Simulation summary

compound, symmetry, case, theory, calculated band gap [eV], measured
NaY2CuTe4, R3m, -, r²SCAN+rVV10, 0.82, -
CuCoF6, P-31c, -, r²SCAN+U, 1.51, -
NbNi3, Pmmn, -, r2SCAN, 0.00, -
CsAlI4, I41/a, -, HSEsol, 4.18, -
CaLa2ZrO6, R3, -, HSE06, 5.60, -
TiS3, P21/m, -, HSE06, 1.09, band gap 1.3 eV
LiTaN2, I41/amd, spin-restricted, r2SCAN, 0.34, -
LiTlSO4, P63, -, HSE06, 6.04, -
BaSO3, P21/m, -, HSE06, 5.84, -
IrSbP, P21212, -, HSE06, 0.70, -
TlCl, P-6m2, -, HSE06, 3.11, "TlCl (CsCl structure, Pm-3m): band gap 3.25 eV (4.2 K, indirect, X6+ to R6-)"
Co2OsPd2, P63/mmc, -, r2SCAN, 0.00, -
green phase BaY2CuO5, -, -, HSE06, 3.75, -
La3Cu3Bi4, I-43d, -, r²SCAN+rVV10, 0.45, -
Li5Cr3O8, P1, -, r²SCAN+U, 0.49, -
CsSrCl3, Cmcm, -, PBE, 5.22, -